First-principles data

Task: estimate the ωB97X-D3(BJ) result for the gas-phase TiBr₄ + In(CH₃)₃ ligand-exchange product complex before dissociation into Ti(CH₃)Br₃ and In(CH₃)₂Br (total electron spin 0).
Answer: Ti-Br distance (bond that the reaction breaks) 2.61 Å, Ti-Br Mayer bond order (bond that the reaction breaks) 0.65, In-C distance (bond that the reaction breaks) 4.28 Å, In-C Mayer bond order (bond that the reaction breaks) 0.00, Ti-C distance (bond that the reaction forms) 2.02 Å and Ti-C Mayer bond order (bond that the reaction forms) 1.24